Computed values

MACE-MPA-0 (machine-learned potential) run on NbTaBi2O8 in P2 finished: transverse speed of sound in a polycrystal = 2.333 km/s, elastic Debye temperature = 322.6 K